Relaxed structures from a DFT study of these cases:
- tetrakis(dimethylamido)hafnium adsorbed on a full inhibitor layer of tris(dimethylamino)(methyl)silane (bound by SiMe(NMe2)3 → SiC5H15N2* + C2H6N*; 1.3 per nm²) on bare W(110)
- the reaction Hf(NMe2)4 → C8H23HfN4* + H* (by C-H scission; Hf(NMe2)4 = tetrakis(dimethylamido)hafnium) at a full inhibitor layer of tris(dimethylamino)(methyl)silane (bound by SiMe(NMe2)3 → SiC5H15N2* + C2H6N*; 1.3 per nm²) on bare W(110)
- the reaction Hf(NMe2)4 → Hf(NMe2)3* + NMe2* (Hf(NMe2)4 = tetrakis(dimethylamido)hafnium) at a full inhibitor layer of tris(dimethylamino)(methyl)silane (bound by SiMe(NMe2)3 → SiC5H15N2* + C2H6N*; 1.3 per nm²) on bare W(110)
- the reaction [C5H15N2Si]* + Hf(NMe2)4 → NMe2* + [C5H15N2Si]Hf(NMe2)3* (Hf(NMe2)4 = tetrakis(dimethylamido)hafnium) at a full inhibitor layer of tris(dimethylamino)(methyl)silane (bound by SiMe(NMe2)3 → SiC5H15N2* + C2H6N*; 1.3 per nm²) on bare W(110)
- tetrakis(dimethylamido)hafnium adsorbed on a full inhibitor layer of tris(dimethylamino)(methyl)silane (bound by SiMe(NMe2)3 → SiC5H15N2* + C2H6N*; 1.3 per nm²), less one molecule per cell, on bare W(110)
- the reaction Hf(NMe2)4 → C8H23HfN4* + H* (by C-H scission; Hf(NMe2)4 = tetrakis(dimethylamido)hafnium) at a full inhibitor layer of tris(dimethylamino)(methyl)silane (bound by SiMe(NMe2)3 → SiC5H15N2* + C2H6N*; 1.3 per nm²), less one molecule per cell, on bare W(110)

They can include metastable forms and reference structures, such as a clean host or a free molecule. Learned potentials proposed many of the starting structures, and made any amorphous part.

A slab (C22H66HfN10Si2W84, net moment 0.9 μB), relaxed in r2SCAN+rVV10 with the first 42 atoms held:
185
Lattice="12.9382 0 0 -5.9863 11.47 0 0 0 30" pbc="T T F"
W 3.862 0.273 6
W 11.586 0.819 6
W 6.373 1.365 6
W 1.159 1.912 6
W 8.883 2.458 6
W 3.669 3.004 6
W -1.545 3.55 6
W 6.179 4.096 6
W 0.965 4.643 6
W 8.69 5.189 6
W 3.476 5.735 6
W -1.738 6.281 6
W 5.986 6.827 6
W 0.772 7.374 6
W 8.497 7.92 6
W 3.283 8.466 6
W -1.931 9.012 6
W 5.793 9.558 6
W 0.579 10.104 6
W -4.635 10.651 6
W 3.09 11.197 6
W 0 0 8.235
W 7.724 0.546 8.235
W 2.51 1.092 8.235
W 10.235 1.639 8.235
W 5.021 2.185 8.235
W -0.193 2.731 8.235
W 7.531 3.277 8.235
W 2.317 3.823 8.235
W 10.042 4.37 8.235
W 4.828 4.916 8.235
W -0.386 5.462 8.235
W 7.338 6.008 8.235
W 2.124 6.554 8.235
W -3.09 7.101 8.235
W 4.635 7.647 8.235
W -0.579 8.193 8.235
W 7.145 8.739 8.235
W 1.931 9.285 8.235
W -3.283 9.832 8.235
W 4.441 10.378 8.235
W -0.772 10.924 8.235
W 3.859 0.261 10.47
W 11.589 0.844 10.467
W 6.355 1.349 10.464
W 1.165 1.929 10.47
W 8.892 2.464 10.474
W 3.672 3.017 10.478
W -1.536 3.563 10.491
W 6.188 4.095 10.463
W 0.961 4.622 10.478
W 8.688 5.189 10.461
W 3.472 5.73 10.469
W -1.753 6.269 10.471
W 5.991 6.834 10.473
W 0.776 7.381 10.489
W 8.499 7.929 10.473
W 3.28 8.467 10.463
W -1.913 9.03 10.478
W 5.792 9.56 10.459
W 0.581 10.107 10.499
W -4.633 10.643 10.474
W 3.084 11.179 10.462
W -0.002 0.044 12.562
W 2.525 1.093 12.603
W 10.196 1.638 12.593
W 5.024 2.119 12.576
W 7.51 3.267 12.612
W 7.33 6.023 12.632
W 2.138 6.571 12.594
W -3.08 7.08 12.568
W 4.667 7.668 12.602
W -0.59 8.164 12.622
W 4.448 10.39 12.59
W 7.701 0.559 12.663
W 2.38 3.784 12.711
W 4.804 4.976 12.7
W -0.376 5.449 12.682
W 7.152 8.713 12.697
W -3.338 9.864 12.704
W -0.166 2.719 12.794
W 10.024 4.36 12.768
W 1.956 9.249 12.763
W -0.798 10.878 12.813
H 6.547 4.677 13.747
N 3.659 4.405 14.467
N -4.72 9.473 14.462
H 0.502 0.021 14.6
H 4.908 2.707 14.765
Si -1.046 4.337 14.866
H 2.439 6.107 14.855
H 3.855 10.812 14.916
Si 1.133 11.008 14.884
H -3.855 7.674 15.041
H -0.566 8.421 14.978
N -0.315 2.677 15.15
N 10.058 4.257 15.082
N 2.18 9.507 15.105
N -0.651 10.547 15.09
H 9.404 2.233 15.184
C -5.34 10.564 15.198
H 11.07 1.242 15.332
C 4.312 3.434 15.339
C 3.213 5.493 15.343
H 4.243 9.094 15.26
H 1.582 3.569 15.355
H -2.726 6.324 15.409
H -2.123 9.111 15.435
H 8.181 3.44 15.493
H 8.564 5.672 15.469
C 8.465 8.447 15.475
C 3.549 9.913 15.477
H 1.553 1.826 15.612
H 4.038 6.151 15.639
C -1.049 9.22 15.56
H 6.636 10.261 15.631
H -2.477 11.428 15.641
H 4.895 1.046 15.704
C 9.237 3.192 15.667
C 9.605 5.486 15.743
H 1.066 7.776 15.657
C 1.007 2.758 15.793
H 7.53 7.983 15.812
C 4.569 0.035 15.907
C 11.843 1.708 15.94
H 3.592 2.868 15.943
H 5.023 3.936 16.01
H -4.683 10.913 16.014
C 1.825 8.437 16.06
H -0.436 0.92 16.299
H 2.752 5.094 16.263
H 6.391 5.808 16.337
H 2.717 7.842 16.265
C -0.483 5.278 16.425
H -0.831 6.311 16.421
H -3.968 8.873 16.356
C 7.455 0.502 16.494
H 6.96 1.475 16.473
H 0.605 5.303 16.469
H 3.616 10.159 16.548
H 8.523 0.688 16.607
H -0.785 9.073 16.618
H 11.399 2.183 16.823
H 9.397 3.112 16.753
H 9.691 5.397 16.836
H 0.911 2.916 16.877
H 5.658 8.102 17.023
H 1.487 8.86 17.016
H -1.288 11.294 16.977
H -0.855 4.798 17.34
C 6.538 5.753 17.426
H 1.124 11.428 17.381
H 6.697 4.707 17.699
H 7.453 6.311 17.664
C 5.099 7.591 17.798
N 5.397 6.306 18.139
H 5.518 2.199 18.166
H 3.975 3.061 18.205
H 4.29 8.106 18.299
H 1.155 6.54 18.449
C 4.719 2.551 18.835
H 0.879 4.07 18.87
H 4.225 1.665 19.261
H 2.441 7.39 19.317
C 1.732 6.557 19.384
N 2.424 5.305 19.623
Hf 4.451 5.301 19.716
C 1.503 4.198 19.765
H 2.044 3.264 19.937
N 5.219 3.442 19.864
H 7.059 2.451 20.161
H 1.032 6.791 20.201
H 0.822 4.351 20.615
C 6.187 2.808 20.728
H 6.975 6.26 20.681
H 5.759 1.939 21.247
N 4.98 6.378 21.343
H 6.547 7.803 21.428
H 6.537 3.512 21.484
C 6.383 6.717 21.482
H 3.113 6.73 22.221
H 4.245 8.093 22.336
H 6.794 6.363 22.439
C 4.163 6.996 22.362
H 4.461 6.673 23.369

A slab (C22H66HfN10Si2W84), relaxed in r2SCAN+rVV10 with the first 42 atoms held:
185
Lattice="12.9382 0 0 -5.9863 11.47 0 0 0 30" pbc="T T F"
W 3.862 0.273 6
W 11.586 0.819 6
W 6.373 1.365 6
W 1.159 1.912 6
W 8.883 2.458 6
W 3.669 3.004 6
W -1.545 3.55 6
W 6.179 4.096 6
W 0.965 4.643 6
W 8.69 5.189 6
W 3.476 5.735 6
W -1.738 6.281 6
W 5.986 6.827 6
W 0.772 7.374 6
W 8.497 7.92 6
W 3.283 8.466 6
W -1.931 9.012 6
W 5.793 9.558 6
W 0.579 10.104 6
W -4.635 10.651 6
W 3.09 11.197 6
W 0 0 8.235
W 7.724 0.546 8.235
W 2.51 1.092 8.235
W 10.235 1.639 8.235
W 5.021 2.185 8.235
W -0.193 2.731 8.235
W 7.531 3.277 8.235
W 2.317 3.823 8.235
W 10.042 4.37 8.235
W 4.828 4.916 8.235
W -0.386 5.462 8.235
W 7.338 6.008 8.235
W 2.124 6.554 8.235
W -3.09 7.101 8.235
W 4.635 7.647 8.235
W -0.579 8.193 8.235
W 7.145 8.739 8.235
W 1.931 9.285 8.235
W -3.283 9.832 8.235
W 4.441 10.378 8.235
W -0.772 10.924 8.235
W 8.678 5.196 10.424
W 5.792 9.559 10.446
W 3.857 0.255 10.471
W 11.598 0.837 10.468
W 6.35 1.355 10.462
W 1.174 1.924 10.465
W 8.885 2.462 10.475
W 3.672 3.027 10.487
W -1.531 3.553 10.481
W 6.181 4.106 10.475
W 0.944 4.625 10.482
W 3.468 5.723 10.482
W -1.747 6.264 10.474
W 5.974 6.818 10.484
W 0.774 7.383 10.482
W 8.497 7.919 10.477
W 3.281 8.471 10.465
W -1.919 9.031 10.484
W 0.584 10.114 10.49
W -4.633 10.642 10.481
W 3.089 11.184 10.465
W -0.001 0.021 12.575
W 2.508 1.086 12.609
W 10.2 1.638 12.628
W 5.056 2.145 12.569
W 7.535 3.26 12.605
W 2.128 6.573 12.576
W -3.099 7.058 12.585
W 4.639 7.671 12.572
W -0.571 8.204 12.59
W 4.471 10.399 12.587
W 7.712 0.562 12.668
W 2.34 3.809 12.698
W 10.026 4.339 12.679
W -0.383 5.466 12.691
W 7.306 6.019 12.661
W 7.187 8.723 12.687
W -3.311 9.854 12.714
W -0.203 2.737 12.761
W 4.836 4.899 12.842
W 1.963 9.253 12.765
W -0.79 10.894 12.817
N 6.172 5.7 14.499
N -4.447 9.106 14.499
N 3.445 4.265 14.589
H 0.205 6.012 14.69
H -3.098 7.42 14.708
H 4.068 2.283 14.752
H 4.758 7.274 14.773
Si -1.795 4.26 14.934
H 3.886 10.911 14.882
Si 1.211 11.084 14.903
N -0.707 2.716 15.012
H 6.956 3.809 15.033
H 2.826 6.239 14.969
H -0.555 8.521 15.013
H -5.205 10.993 15.032
H 10.497 1.493 15.083
N 2.254 9.57 15.098
N -0.57 10.632 15.112
C 5.706 6.896 15.213
H 6.419 7.724 15.219
C -3.956 7.919 15.218
H 4.336 9.213 15.195
H 12.022 0.638 15.351
C 3.831 3.149 15.395
H 1.141 3.583 15.397
C -0.557 5.634 15.425
H 8.222 7.161 15.4
C 3.622 10.001 15.443
C 11.489 1.571 15.55
C 6.808 4.807 15.464
C 3.033 5.3 15.508
C -4.929 10.052 15.514
H 3.644 0.157 15.649
H -2.059 9.265 15.559
C -0.977 9.329 15.621
H -1.123 6.518 15.717
H 1.134 7.862 15.694
H 5.124 1.132 15.758
H 1.045 1.859 15.753
H 8.946 2.722 15.795
C 0.504 2.811 15.818
H 7.791 5.181 15.774
C 4.703 0.15 15.929
H 2.988 2.745 16.026
H 4.728 3.358 16.037
H 2.117 5.033 16.068
C 1.935 8.5 16.051
H 7.138 9.66 16.059
H 3.846 5.551 16.232
H 2.825 7.88 16.179
H -3.535 8.199 16.196
H 0.048 5.303 16.275
H 5.457 6.666 16.264
H -4.141 10.276 16.252
H 6.187 4.698 16.366
N 10.262 4.198 16.491
H 3.714 10.238 16.514
C 7.522 0.457 16.59
H 11.341 1.689 16.633
H 8.589 0.612 16.735
H 7.049 1.438 16.659
C 9.22 3.229 16.722
H -0.663 9.187 16.668
H 0.261 3.032 16.872
H 1.675 8.908 17.04
H -1.182 11.383 16.998
H 8.315 3.702 17.118
H 1.167 11.311 17.421
H 9.518 2.47 17.464
H -1.772 5.805 17.521
C -2.6 5.106 17.608
H 9.41 5.699 17.717
H 1.686 1.526 17.775
H 2.785 0.17 18.046
Hf 3.449 3.871 17.979
H 0.663 6.367 18.04
H 2.409 6.6 17.984
H 6.311 3.287 18.283
C 2.401 1.1 18.483
H 7.044 4.884 18.458
H 10.464 4.56 18.559
C 1.601 6.151 18.568
N 1.806 4.723 18.743
N 3.482 2.03 18.779
C 6.29 4.207 18.878
N 4.971 4.818 18.878
H -0.232 4.237 19.01
H 5.681 6.782 19.166
H 4.886 0.545 19.314
H 1.848 0.838 19.395
C 0.735 4.123 19.516
H 1.569 6.668 19.537
C 4.984 6.064 19.619
H 3.994 6.516 19.647
C 4.409 1.444 19.729
H 0.919 3.059 19.667
H 6.604 3.95 19.9
H 5.19 2.15 20.003
H 0.653 4.597 20.503
H 3.884 1.145 20.646
H 5.309 5.898 20.655

A slab (C22H66HfN10Si2W84), relaxed in r2SCAN+rVV10 with the first 42 atoms held:
185
Lattice="12.9382 0 0 -5.9863 11.47 0 0 0 30" pbc="T T F"
W 3.862 0.273 6
W 11.586 0.819 6
W 6.373 1.365 6
W 1.159 1.912 6
W 8.883 2.458 6
W 3.669 3.004 6
W -1.545 3.55 6
W 6.179 4.096 6
W 0.965 4.643 6
W 8.69 5.189 6
W 3.476 5.735 6
W -1.738 6.281 6
W 5.986 6.827 6
W 0.772 7.374 6
W 8.497 7.92 6
W 3.283 8.466 6
W -1.931 9.012 6
W 5.793 9.558 6
W 0.579 10.104 6
W -4.635 10.651 6
W 3.09 11.197 6
W 0 0 8.235
W 7.724 0.546 8.235
W 2.51 1.092 8.235
W 10.235 1.639 8.235
W 5.021 2.185 8.235
W -0.193 2.731 8.235
W 7.531 3.277 8.235
W 2.317 3.823 8.235
W 10.042 4.37 8.235
W 4.828 4.916 8.235
W -0.386 5.462 8.235
W 7.338 6.008 8.235
W 2.124 6.554 8.235
W -3.09 7.101 8.235
W 4.635 7.647 8.235
W -0.579 8.193 8.235
W 7.145 8.739 8.235
W 1.931 9.285 8.235
W -3.283 9.832 8.235
W 4.441 10.378 8.235
W -0.772 10.924 8.235
W 8.681 5.196 10.429
W 5.791 9.559 10.446
W 3.857 0.257 10.469
W 11.599 0.839 10.47
W 6.349 1.356 10.464
W 1.173 1.924 10.463
W 8.889 2.464 10.478
W 3.673 3.027 10.484
W -1.532 3.553 10.487
W 6.184 4.105 10.471
W 0.943 4.621 10.483
W 3.467 5.727 10.48
W -1.75 6.261 10.478
W 5.979 6.819 10.481
W 0.772 7.382 10.485
W 8.499 7.919 10.477
W 3.277 8.471 10.46
W -1.918 9.029 10.483
W 0.584 10.113 10.488
W -4.633 10.641 10.48
W 3.09 11.186 10.462
W 0.001 0.021 12.574
W 2.505 1.087 12.607
W 10.199 1.638 12.633
W 5.046 2.148 12.572
W 7.533 3.263 12.602
W 2.133 6.573 12.574
W -3.1 7.063 12.584
W 4.655 7.682 12.568
W -0.575 8.204 12.591
W 4.472 10.4 12.584
W 7.712 0.559 12.663
W 2.34 3.794 12.693
W 10.029 4.336 12.704
W -0.395 5.458 12.695
W 7.309 6.014 12.665
W 7.188 8.723 12.692
W -3.313 9.855 12.712
W -0.197 2.735 12.782
W 4.831 4.914 12.821
W 1.965 9.257 12.76
W -0.792 10.894 12.808
N 3.462 4.322 14.497
N 6.124 5.698 14.484
N -4.469 9.135 14.498
H 0.109 6.15 14.628
H 4.702 7.304 14.671
H -3.188 7.403 14.744
H 2.741 6.297 14.78
H 4.762 2.721 14.89
H 3.868 10.886 14.934
Si 1.181 11.065 14.886
N -0.679 2.697 15.033
Si -1.768 4.246 14.962
H -0.586 8.508 14.984
H -5.185 11.054 14.982
H 10.452 1.575 15.098
H 6.91 3.834 15.077
C 5.635 6.905 15.135
N 2.224 9.55 15.094
N -0.601 10.623 15.098
C 2.902 5.358 15.337
H 6.359 7.715 15.259
C -4.009 7.956 15.251
H 4.3 9.189 15.259
H 11.929 0.629 15.358
C 3.901 3.22 15.356
C -0.552 5.656 15.394
H 3.122 2.471 15.522
H 1.21 3.478 15.471
C 6.719 4.83 15.494
H 8.145 7.23 15.463
H -2.097 9.255 15.504
C 3.581 9.978 15.485
C -4.982 10.101 15.479
H 3.592 0.106 15.635
C 11.451 1.59 15.561
C -1.017 9.316 15.588
H 5.03 1.126 15.73
H 1.083 7.844 15.653
H 8.786 3.003 15.841
H 1.973 5.066 15.826
H -1.172 6.469 15.779
C 4.65 0.131 15.914
H 1.021 1.776 15.861
C 0.519 2.75 15.877
H 7.664 5.235 15.869
C 1.864 8.487 16.043
H 7.03 9.749 15.956
H 0.152 5.356 16.171
H 3.621 5.64 16.168
H 5.253 6.644 16.181
H 2.742 7.867 16.239
H -3.571 8.253 16.216
H 4.239 3.595 16.333
H -4.242 10.296 16.272
H 6.03 4.702 16.353
C 7.512 0.495 16.528
H 7.038 1.476 16.546
N 10.33 4.224 16.543
H 8.58 0.664 16.642
H 11.308 1.706 16.644
H -0.724 9.161 16.638
H 3.633 10.213 16.559
C 9.202 3.361 16.785
H 0.264 3 16.919
H 1.549 8.912 17.006
H -1.229 11.374 16.984
H 8.412 3.885 17.343
H 9.474 2.484 17.394
H 1.173 11.395 17.397
H -1.21 5.314 17.701
C -2.008 4.583 17.813
H 7.029 8.374 17.786
H 5.566 2.326 17.971
H 1.796 5.338 18.132
H 1.03 6.922 18.13
H 5.287 8.378 18.057
H -1.595 3.707 18.348
H 3.121 2.269 18.37
H 6.484 3.752 18.448
Hf 4.58 5.82 18.432
H 10.174 5.021 18.481
C 6.254 8.129 18.522
H 8.382 6.495 18.625
C 5.647 3.107 18.739
C 1.674 6.256 18.719
N 4.412 3.864 18.855
N 6.307 6.724 18.898
N 2.962 6.87 18.998
C 3.295 3.001 19.173
H 2.258 8.858 19.15
H 2.38 3.577 19.312
C 7.609 6.343 19.391
H 6.379 8.793 19.389
H 1.137 5.994 19.641
H 5.917 2.622 19.687
H 7.621 5.292 19.683
C 2.826 8.114 19.726
H 3.805 8.537 19.954
H 3.481 2.438 20.097
H 7.892 6.939 20.27
H 2.298 7.958 20.676

A slab (C15H45HfN7SiW84), relaxed in r2SCAN+rVV10 with the first 42 atoms held:
153
Lattice="12.9382 0 0 -5.9863 11.47 0 0 0 27.5" pbc="T T F"
W 3.862 0.273 6
W 11.586 0.819 6
W 6.373 1.365 6
W 1.159 1.912 6
W 8.883 2.458 6
W 3.669 3.004 6
W -1.545 3.55 6
W 6.179 4.096 6
W 0.965 4.643 6
W 8.69 5.189 6
W 3.476 5.735 6
W -1.738 6.281 6
W 5.986 6.827 6
W 0.772 7.374 6
W 8.497 7.92 6
W 3.283 8.466 6
W -1.931 9.012 6
W 5.793 9.558 6
W 0.579 10.104 6
W -4.635 10.651 6
W 3.09 11.197 6
W 0 0 8.235
W 7.724 0.546 8.235
W 2.51 1.092 8.235
W 10.235 1.639 8.235
W 5.021 2.185 8.235
W -0.193 2.731 8.235
W 7.531 3.277 8.235
W 2.317 3.823 8.235
W 10.042 4.37 8.235
W 4.828 4.916 8.235
W -0.386 5.462 8.235
W 7.338 6.008 8.235
W 2.124 6.554 8.235
W -3.09 7.101 8.235
W 4.635 7.647 8.235
W -0.579 8.193 8.235
W 7.145 8.739 8.235
W 1.931 9.285 8.235
W -3.283 9.832 8.235
W 4.441 10.378 8.235
W -0.772 10.924 8.235
W 3.859 0.287 10.476
W 11.591 0.843 10.468
W 6.362 1.348 10.495
W 1.159 1.92 10.47
W 8.878 2.449 10.506
W 3.673 2.997 10.461
W -1.542 3.559 10.488
W 6.176 4.077 10.466
W 0.974 4.625 10.462
W 8.692 5.18 10.474
W 3.485 5.749 10.462
W -1.756 6.272 10.454
W 5.996 6.841 10.475
W 0.774 7.377 10.453
W 8.503 7.932 10.474
W 3.282 8.46 10.47
W -1.939 9.017 10.459
W 5.791 9.55 10.475
W 0.591 10.115 10.475
W -4.641 10.639 10.471
W 3.078 11.194 10.483
W -0.003 0.006 12.584
W 2.494 1.128 12.591
W 10.232 1.644 12.623
W 7.541 3.244 12.629
W 2.332 3.844 12.601
W 4.835 4.944 12.579
W -0.337 5.464 12.624
W 7.339 5.984 12.576
W 2.167 6.545 12.625
W -3.085 7.105 12.602
W -0.565 8.151 12.563
W 1.934 9.239 12.634
W 4.452 10.409 12.572
W 4.677 7.633 12.727
W 7.136 8.773 12.728
W -3.283 9.81 12.692
W -0.857 10.939 12.659
W 7.699 0.499 12.814
W 5.01 2.209 12.786
W -0.196 2.739 12.791
W 10.019 4.364 12.772
N 5.889 8.226 14.486
H 2.692 9.509 14.619
H -2.329 6.857 14.748
H 6.784 6.327 14.839
H 5.032 10.156 14.805
N -2.019 10.481 14.784
Si -0.876 4.605 14.871
H 0.907 9.351 14.922
H 2.802 0.772 14.959
H 7.389 2.883 14.995
H 10.718 1.807 15.11
N 5.291 2.583 15.082
N -0.4 2.844 15.11
N 10.254 4.804 15.105
H -1.101 8.599 15.144
N 1.683 11.331 15.126
Hf 5.635 0.487 15.249
H 8.924 6.434 15.223
C 1.816 9.882 15.231
H 3.983 4.233 15.302
H 6.438 4.332 15.374
C -2.959 6.217 15.392
C 6.351 7.172 15.394
C 5.406 9.288 15.372
H -4.065 10.757 15.359
C -3.093 11.255 15.445
C 6.506 3.252 15.543
H 1.557 3.505 15.477
H 12.117 0.85 15.584
C -1.833 9.27 15.608
H 9.662 0.162 15.734
H 1.281 1.77 15.727
C 11.649 1.836 15.678
H 3.278 2.662 15.675
H -2.779 8.728 15.689
C 4.181 3.253 15.762
C 0.858 2.766 15.861
H 9.476 3.021 15.904
C 8.653 0.456 16.031
H 8.585 1.537 15.995
H 5.52 6.758 15.984
H 4.601 8.918 16.023
H 6.22 9.679 16.002
H 7.116 7.564 16.08
C 9.552 4.066 16.159
H 2.075 9.542 16.241
H 8.545 4.473 16.269
H -0.411 6.561 16.321
C -0.143 5.505 16.382
H 0.946 5.462 16.357
H -2.701 6.48 16.429
H -2.872 11.41 16.51
H 6.678 3.069 16.618
H -1.496 9.533 16.62
H 11.43 2.035 16.738
H 4.413 3.413 16.823
H 0.693 2.947 16.932
H 8.486 0.133 17.066
H 10.064 4.172 17.125
H -0.489 5.115 17.347
N 5.45 0.301 17.355
H 0.86 10.198 17.571
H 3.854 1.653 17.685
C 4.532 1.001 18.233
C 0.198 10.822 18.169
H -0.483 10.143 18.709
H 3.91 0.294 18.809
H 0.81 11.324 18.936
H 5.065 1.621 18.972

A slab (C15H45HfN7SiW84), relaxed in r2SCAN+rVV10 with the first 42 atoms held:
153
Lattice="12.9382 0 0 -5.9863 11.47 0 0 0 27.5" pbc="T T F"
W 3.862 0.273 6
W 11.586 0.819 6
W 6.373 1.365 6
W 1.159 1.912 6
W 8.883 2.458 6
W 3.669 3.004 6
W -1.545 3.55 6
W 6.179 4.096 6
W 0.965 4.643 6
W 8.69 5.189 6
W 3.476 5.735 6
W -1.738 6.281 6
W 5.986 6.827 6
W 0.772 7.374 6
W 8.497 7.92 6
W 3.283 8.466 6
W -1.931 9.012 6
W 5.793 9.558 6
W 0.579 10.104 6
W -4.635 10.651 6
W 3.09 11.197 6
W 0 0 8.235
W 7.724 0.546 8.235
W 2.51 1.092 8.235
W 10.235 1.639 8.235
W 5.021 2.185 8.235
W -0.193 2.731 8.235
W 7.531 3.277 8.235
W 2.317 3.823 8.235
W 10.042 4.37 8.235
W 4.828 4.916 8.235
W -0.386 5.462 8.235
W 7.338 6.008 8.235
W 2.124 6.554 8.235
W -3.09 7.101 8.235
W 4.635 7.647 8.235
W -0.579 8.193 8.235
W 7.145 8.739 8.235
W 1.931 9.285 8.235
W -3.283 9.832 8.235
W 4.441 10.378 8.235
W -0.772 10.924 8.235
W 3.869 0.289 10.484
W 11.595 0.846 10.464
W 6.362 1.345 10.502
W 1.162 1.921 10.467
W 8.878 2.451 10.507
W 3.674 2.993 10.471
W -1.54 3.564 10.489
W 6.174 4.073 10.465
W 0.975 4.626 10.463
W 8.694 5.18 10.472
W 3.483 5.748 10.467
W -1.757 6.275 10.46
W 5.992 6.836 10.472
W 0.771 7.379 10.461
W 8.5 7.922 10.46
W 3.281 8.458 10.467
W -1.931 9.021 10.461
W 5.786 9.549 10.468
W 0.59 10.12 10.49
W -4.642 10.642 10.461
W 3.081 11.195 10.481
W 12.926 0.016 12.576
W 2.488 1.117 12.598
W 10.247 1.654 12.621
W 7.542 3.235 12.629
W 2.332 3.839 12.604
W 4.837 4.937 12.579
W -0.334 5.469 12.626
W 7.333 5.978 12.569
W 2.162 6.548 12.63
W -3.101 7.108 12.6
W -0.574 8.161 12.588
W 1.939 9.244 12.625
W -3.361 9.819 12.613
W 4.453 10.405 12.563
W 4.675 7.638 12.736
W 7.105 8.758 12.702
W -0.836 10.922 12.723
W 7.746 0.505 12.829
W 5.002 2.185 12.818
W -0.192 2.745 12.795
W 10.018 4.372 12.772
N 5.934 8.234 14.494
H -2.243 6.904 14.736
H 1.283 9.33 14.683
H 6.85 6.342 14.839
H -3.489 9.797 14.762
H 5.112 10.17 14.831
Si -0.859 4.614 14.88
H -0.544 8.443 14.918
H 2.78 0.102 14.977
H 10.63 1.936 15.049
H 3.033 9.592 15.011
N -1.437 10.411 15.02
N 5.211 2.608 15.098
N -0.427 2.836 15.093
H 7.118 3.517 15.078
N 10.267 4.857 15.097
H 8.983 6.528 15.147
N 1.854 11.348 15.09
H 5.753 4.637 15.188
Hf 5.855 0.588 15.319
C 2.022 9.913 15.277
C -2.855 10.582 15.276
C -2.913 6.284 15.361
C 6.43 7.192 15.395
C 5.532 9.322 15.39
H 11.954 0.873 15.538
H 1.555 3.374 15.509
C 6.123 3.659 15.521
H 3.507 3.771 15.502
C 11.552 1.887 15.634
H 3.26 2.026 15.619
C -1.005 9.145 15.638
H 1.188 1.651 15.677
H 9.798 0.229 15.769
C 3.964 2.826 15.829
C 0.813 2.663 15.855
H 9.352 3.123 15.859
H 6.4 9.726 15.934
C 8.772 0.496 16.027
H 8.676 1.578 15.991
H 5.623 6.788 16.022
H 7.218 7.594 16.05
C 9.507 4.154 16.138
H -1.856 8.624 16.078
H 4.792 8.972 16.124
H 8.529 4.625 16.249
H 1.842 9.604 16.319
H -3.114 10.437 16.336
C -0.124 5.439 16.427
H 0.965 5.37 16.415
H -2.697 6.543 16.407
H -0.369 6.502 16.421
H -0.269 9.305 16.431
H 6.223 3.691 16.616
H 11.323 2.089 16.691
H 0.642 2.806 16.93
H 4.145 2.871 16.913
H 8.572 0.153 17.051
H 10.018 4.206 17.109
N 5.643 0.441 17.407
H -0.49 5.006 17.366
H 7.063 2.01 17.535
H -1.719 10.371 17.811
C 6.395 1.42 18.17
C -1.168 11.158 18.322
H 5.737 2.134 18.694
H 4.084 0.329 18.837
H 7.027 0.945 18.938
H -0.565 10.678 19.111

A slab (C7H21N3SiW84), relaxed in r2SCAN+rVV10 with the first 42 atoms held:
116
Lattice="12.9382 0 0 -5.9863 11.47 0 0 0 25" pbc="T T F"
W 3.862 0.273 6
W 11.586 0.819 6
W 6.373 1.365 6
W 1.159 1.912 6
W 8.883 2.458 6
W 3.669 3.004 6
W -1.545 3.55 6
W 6.179 4.096 6
W 0.965 4.643 6
W 8.69 5.189 6
W 3.476 5.735 6
W -1.738 6.281 6
W 5.986 6.827 6
W 0.772 7.374 6
W 8.497 7.92 6
W 3.283 8.466 6
W -1.931 9.012 6
W 5.793 9.558 6
W 0.579 10.104 6
W -4.635 10.651 6
W 3.09 11.197 6
W 0 0 8.235
W 7.724 0.546 8.235
W 2.51 1.092 8.235
W 10.235 1.639 8.235
W 5.021 2.185 8.235
W -0.193 2.731 8.235
W 7.531 3.277 8.235
W 2.317 3.823 8.235
W 10.042 4.37 8.235
W 4.828 4.916 8.235
W -0.386 5.462 8.235
W 7.338 6.008 8.235
W 2.124 6.554 8.235
W -3.09 7.101 8.235
W 4.635 7.647 8.235
W -0.579 8.193 8.235
W 7.145 8.739 8.235
W 1.931 9.285 8.235
W -3.283 9.832 8.235
W 4.441 10.378 8.235
W -0.772 10.924 8.235
W 3.861 0.27 10.477
W 11.594 0.84 10.467
W 6.372 1.359 10.47
W 1.161 1.913 10.469
W 8.893 2.473 10.477
W 3.67 2.999 10.47
W -1.538 3.566 10.479
W 6.18 4.093 10.46
W 0.97 4.628 10.474
W 8.691 5.19 10.474
W 3.481 5.747 10.47
W -1.751 6.276 10.474
W 5.991 6.839 10.485
W 0.771 7.37 10.467
W 8.5 7.925 10.47
W 3.275 8.462 10.474
W -1.931 9.013 10.466
W 5.786 9.547 10.481
W 0.576 10.102 10.477
W -4.64 10.64 10.473
W 3.086 11.194 10.463
W 7.706 0.546 12.633
W 2.525 1.078 12.623
W 10.229 1.647 12.598
W 5.021 2.173 12.635
W 7.517 3.264 12.613
W 2.336 3.832 12.607
W 4.843 4.915 12.616
W 7.347 5.983 12.6
W 2.14 6.566 12.636
W -3.095 7.119 12.608
W -0.581 8.194 12.629
W 1.927 9.28 12.631
W -3.302 9.827 12.636
W 4.423 10.415 12.599
W -5.978 11.467 12.602
W -0.378 5.475 12.661
W 4.652 7.626 12.731
W 7.109 8.759 12.736
W -0.772 10.922 12.651
W -0.178 2.699 12.769
W 10.032 4.362 12.789
N 5.841 8.23 14.478
H 4.952 10.168 14.794
Si -0.958 4.425 14.881
H 6.653 6.293 14.854
N -0.131 2.781 15.059
N 10.149 4.338 15.084
H 1.736 3.817 15.168
H 9.641 2.284 15.298
H -2.804 6.464 15.287
H 11.28 1.333 15.361
H 1.821 2.056 15.398
C 6.305 7.181 15.4
C 5.329 9.295 15.355
H 8.579 5.653 15.536
C 1.232 2.951 15.615
H -0.025 0.79 15.699
H 8.384 3.415 15.746
C 9.651 5.582 15.716
C -0.711 1.64 15.792
C 9.464 3.238 15.787
H 5.487 6.832 16.043
H 7.123 7.558 16.027
H 4.509 8.919 15.977
H 6.128 9.687 15.999
C -0.372 5.381 16.405
H 0.711 5.501 16.379
H -0.802 6.382 16.417
H 1.19 3.104 16.7
H 9.776 3.189 16.839
H 9.839 5.568 16.796
H -0.835 1.88 16.857
H -0.645 4.87 17.337
